transition-state theory on rev-vdW-DF2//r²SCAN+rVV10 run on pristine GaN(10-10), etch step CHF3(g) → CF2 (near the surface, with no covalent bond to it) + F (on 1 Ga) + H (on 1 N) (CHF3 breaking its C-F bond), 0.99 nm² cell (remark: not checked against measurements) finished: log base 10 of the number of barrier crossings per second per open site from the gas at 25 °C and 1 Torr = 0.8, log base 10 of the number of barrier crossings per second per open site from the gas at 250 °C and 1 Torr = 1.5, log base 10 of the number of barrier crossings per second per open site from the gas at 600 °C and 1 Torr = 2.1, decadic logarithm of the barrier-crossing rate constant in s⁻¹ from the adsorbed state at 25 °C = 5.2, decadic logarithm of the barrier-crossing rate constant in s⁻¹ from the adsorbed state at 250 °C = 8.5, decadic logarithm of the barrier-crossing rate constant in s⁻¹ from the adsorbed state at 600 °C = 10.3
rev-vdW-DF2 run on the reaction RuO(OH)* → RuO* + OH* on Ru(10-15) (remark: this method puts whole depositions too far uphill) finished: energy of reaction with all species adsorbed separately = -0.46 eV
rev-vdW-DF2 run on titanium(II) fluoride in Fm-3m, cubic (remark: open d shells are described poorly without a U; only collinear orders in a small cell were searched) finished: total magnetization per formula unit = 2 μ_B, maximum local magnetic moment = 1.82 μ_B
LAK on r²SCAN geometries run on InGaZnO4 in a low-density amorphous state at 4.75 g/cm³, Ga atom (bonded to 5 O at 1.85 to 2.03 Å), defect-free, quenched sample 5 (remark: such values missed their lab check; a learned potential made the glass) finished: quadrupole interaction constant C_Q of the ⁷¹Ga nucleus = -12.4 MHz
rev-vdW-DF2 on r²SCAN+rVV10 geometries run on one H2O molecule on a suspended pristine bilayer of hexagonal SiO2 (remark: r2SCAN+rVV10 missed its lab check on the few such cases measured; partly strain, at r2SCAN+rVV10's lattice constant) finished: ΔETS for permeation (vs. free gas) = 0.21 eV, Ea for membrane permeation (from the physisorbed state) = 0.359 eV, E(highest point of passage) − E(well inside the opening) = 0.46 eV
DD-r²SCAN run on cubic diamond (carbon), substitutional B next to substitutional Si, in its lowest form at each charge (remark: the pair may not be bound) finished: ΔV_rel (q = -1, EF = EV) = 10.7 Å³, relaxation volume of the defect with charge -1, electron chemical potential at the CBM = 9.8 Å³, biaxial strain coefficient of the formation energy ((001) plane, tensile strain positive) in charge state -1, Fermi energy at the valence-band maximum = -560 meV/%, strain derivative of the defect formation energy for uniaxial stress along [110] (tensile strain positive), charge state -1, EF at the VBM, minimum over defect orientations = -279 meV/%, upper limit over orientations of the formation energy vs. tensile strain slope, uniaxial stress along [110], charge -1, Fermi energy at the valence band edge = -275 meV/%
r²SCAN-D4/SMD//B3LYP-D4 run on the aqueous cleavage of the Si-C bond of Si(OH)F2-CH3 (a cluster model of a low-k organosilicate) by water, 3 further explicit waters, in pure water, an alternative to the lowest path found, associative path (remark: this method missed its lab check) finished: ΔG‡(25 °C, largest rise from reactants or any earlier minimum) = 145.2 kJ mol⁻¹
DFT-r2SCAN run on polar orthorhombic HfO2 (space group 29) with cation-site Sc at 12.5% and compensating O vacancies on 3.12% of the O sublattice, (111) film at 0% biaxial strain, one quasi-random Hf28Sc4O62 cell (remark: not checked against measurements) finished: a-axis lattice constant = 5.213 Å, b-axis lattice parameter = 5.046 Å, lattice constant c = 5.081 Å
rev-vdW-DF2 run on Mo(CO)2/Mo(110) (remark: this method missed its lab check) finished: formation energy ΔEf with respect to solid molybdenum and gaseous CH4, H2O and H2 = 1.98 eV
r²SCAN + transition-state theory run on H_i in a-Ga-Zn-O (Ga:Zn = 2:1), 168-atom sample no. 1 (remark: a learned potential made the glass; the activation energy is too high, to judge by measurements) finished: log10 of the effective defect diffusivity in cm²/s at 100 °C, Fermi level at the conduction band minimum, including trapping at charge -1 = -16.4, log10 of the effective defect diffusivity in cm²/s at 200 °C, Fermi level at the conduction band minimum, including trapping at charge -1 = -13.2, log10 of the effective defect diffusivity in cm²/s at 300 °C, Fermi level at the conduction band minimum, including trapping at charge -1 = -11.1, log10 of the effective defect diffusivity in cm²/s at 400 °C, Fermi level at the conduction band minimum, including trapping at charge -1 = -9.6
HSE06 on r²SCAN+rVV10 geometries run on Al0.75Sc0.25N, layered hexagonal, buckling suppressed by constraint, Si dopant on 18.8% and compensating V_cation on 6.25% of cation sites, stress-free, one quasi-random Al24Sc12Si9N48 cell (remark: not checked against measurements) finished: ΔE vs. wurtzite (B4) = 126.0 meV per formula unit
r²SCAN on r²SCAN+rVV10 geometries run on bare monoclinic ZrO2(-111), F atom (bonded to Zr of the surface) of reacted hexafluorobutadiene (split into C4F4 (on O and Zr) and 2 × F (on Zr)), coverage 0.75 per nm² (remark: other products may be lower) finished: atoms-in-molecules (AIM) charge on F in the ground state = -0.71 e, Q_Bader of F (final state, incl. core-hole charge) = 0.02 e, increase in the adsorbate's Bader electron population with the core hole (an overestimate of the charge transfer) = 0.22
r²SCAN ΔSCF on r²SCAN+rVV10 geometries run on clean Si(100)-p(2×2) with buckled dimers, C atom (in C6H16NSi; bonded to H, 2 C and N; one of 2 alike) of reacted SiH3(NiPr2) (split into C6H16NSi (on Si) and H (on Si)), coverage 0.85 per nm² (remark: its lab check passed, but had no case like this; other products may be lower) finished: C 1s XPS peak position on a binding-energy scale zeroed at the adsorbate-free surface's vacuum level and calibrated with one measured line = 291.34 eV
B3LYP-D4/C-PCM with 12 explicit outer waters run on aqueous [HfCl6]²⁻, octahedral, singlet finished: ⟨d(Hf–Cl)⟩ = 2.494 Å, number of hydrogen bonds accepted from the solute by outer-shell water molecules = 0.00, number of hydrogen bonds accepted from outer-sphere water molecules = 7
LAK + Landauer transport run on N at the [1-10]-tilt Σ11 (113) symmetric grain boundary in fcc Ir, interstitial, 8.16 solute atoms per nm² (remark: the same calculation in r2SCAN missed its lab check on pure metals' clean boundaries; may not be converged) finished: additional specific resistance due to the solute = 0.258 fΩ m², area-normalized resistance = 0.556 fΩ m², mean electron reflectivity = 52.7 %, Landauer conductance per unit area = 0.9472 ×10¹⁵ S/m²
RPBE//rev-vdW-DF2 run on reaction 3 RhCl(PF3)2(g) + 11/2 SiH3CH3(g) → Rh3Si4(s) + 6 PF3(g) + 3/2 SiCl2(g) + 33/4 H2(g) + 11/2 CH3(g) (remark: this method missed its lab check, putting depositions too far uphill) finished: reaction energy without zero-point or thermal corrections = 6.58 eV, Gibbs free energy change at 200 °C for gaseous reactants and products each at 1 bar = -2.57 eV, Gibbs free energy change at 300 °C for gaseous reactants and products each at 1 bar = -4.21 eV, Gibbs free energy change at 400 °C for gaseous reactants and products each at 1 bar = -5.85 eV
HSE06//r²SCAN+rVV10 run on HfO2(-111) in the monoclinic phase, hydroxylated, with 2.3 atop and 2.3 bridge-site OH per nm² and 4.6 OH per nm² exchanged for Cl, 1.31 nm² cell finished: change in vacuum level on surface modification, aligned to the potential in the slab interior = 1.05 eV
r²SCAN+rVV10 run on α-AlF3(01-12) plus one AlF3 unit, reaction AlCl* + F* + HCl(g) → AlCl2* + HF(g) at the added Al atom (originally bonded to 5 F), 1.92 nm² cell (remark: not checked against measurements; a state may be metastable) finished: energy of reaction for ligand uptake = 0.46 eV
r²SCAN+rVV10 with HSE06 band edges run on 2H-molybdenum(IV) selenide in P6_3/mmc, hexagonal, F incorporated on the Se sublattice (remark: such peaks were too low in GaN; this method missed its lab check on levels) finished: luminescence band maximum for radiative capture of a hole by the defect with charge 0 = 0.42 eV
ωB97M-V without VV10//ωB97X-D3(BJ) run on gaseous Ru(chd)(CO)2, name: dicarbonyl(1,3-cyclohexadiene)ruthenium finished: total dipole moment = 2.50 D
DFT-HSE06 run on zinc-blende Si0.5Ge0.5 in F-43m, cubic, Hg incorporated on the Si sublattice, an ordered alloy, in its lowest form at each charge (remark: the spin is unsure; not checked against measurements) finished: algebraically smallest eigenvalue of Pij, the elastic dipole tensor, in the 0 charge state (positive if the crystal expands) = 3.3 eV, intermediate eigenvalue of the elastic dipole tensor in charge state 0 (positive for lattice expansion) = 3.3 eV, elastic dipole tensor, max. principal value (q = 0, > 0 for expansion) = 11.4 eV
detailed balance with unit sticking on optB88-vdW//rev-vdW-DF2 run on adsorbed SiH2Br2 on Si-terminated NbSi2(10-12) (remark: the same calculation in rev-vdW-DF2 missed its lab check on binding energies; some starts fell apart, so it may be short-lived) finished: base-10 logarithm of the desorption rate constant in s⁻¹ at 200 °C = 7.5, base-10 logarithm of the desorption rate constant in s⁻¹ at 300 °C = 9.1, base-10 logarithm of the desorption rate constant in s⁻¹ at 400 °C = 10.2
PBEsol + Boltzmann transport with electron-phonon scattering run on tetragonal lanthanum carbide in I4/mmm, tetragonal (remark: the same calculation in r2SCAN missed its lab check) finished: ρa(295 K), phonon-limited = 17.6 μΩ·cm, electrical resistivity due to phonon scattering at 295 K, current along c = 10.8 μΩ·cm, phonon-limited electrical resistivity at 295 K from the direction-averaged conductivity = 14.5 μΩ·cm, electron mean free path λ at 295 K, from the ρλ product and the phonon-limited resistivity = 8.29 nm
r²SCAN with HSE06 band edges run on B-niobia in C2/c, monoclinic, Ti interstitial, with the pure elements as reservoirs (remark: a lower state may be missing; not checked against measurements) finished: midgap formation energy = -8.02 eV, stable charge state q at midgap EF = 4 e